Simulation summary

Calculations on the 12 O atoms (those within 4 Å of the defect) at an O vacancy holding one H (charge +1; as H on metal; the missing O was bonded to 3 In and 1 Ga; nearest metals In at 2.2 Å, In at 2.3 Å, Zn at 2.8 Å, In at 2.8 Å and Ga at 3.3 Å) in amorphous mixed oxide of indium, gallium and zinc in the atomic proportions 4:1:1 with r2SCAN (remark: not checked against measurements; a learned potential made the glass; without the cell's charged background, about 0.2 eV higher per unit of positive charge) yield a mean O 1s binding energy shift in the initial-state approximation, relative to the same atoms without the defect of 0.04 eV.

With PBEsol, we obtain for ZnO (wurtzite), Cd content 25% of cation sites ((0001) film at +3% biaxial strain, one quasi-random Zn36Cd12O48 cell, single domain) (remark: not checked against measurements; the gap is narrow, which makes responses unsure) a piezoelectric stress coefficient e33 of 1.88 C/m2, a piezoelectric stress coefficient e31 of -0.41 C/m2, a piezoelectric stress coefficient e15 of -0.40 C/m2 and a thin-film piezoelectric stress constant e31,f (clamped) of -1.80 C/m2.

With RPBE-D3//r2SCAN+rVV10, we obtain for B₂H₆ adsorbate on a hydroxylated Y₂O₃(111) surface (bixbyite structure) with a bridging OH coverage of 3.1 per nm² (coverage 0.52 per nm², reacted: split into BH4 (on Y) and BH2 (on O), 2 B-H bonds opened) (remark: not checked against measurements; other products may be lower) an adsorption energy of the reacted state relative to the gas-phase molecule (negative if exothermic) of -2.08 eV.

With scalar-relativistic r2SCAN, we obtain for a pair of neutral Mo and La atoms in vacuum (lowest electronic state found, spin-unrestricted) a ⟨S²⟩ value at R = 1.4 Å of 0.75, a ⟨S²⟩ value at R = 1.5 Å of 0.75, a ⟨S²⟩ value at R = 1.6 Å of 0.75, a ⟨S²⟩ value at R = 1.8 Å of 0.76, a ⟨S²⟩ value at R = 2 Å of 3.80 and a ⟨S²⟩ value at R = 2.2 Å of 3.92.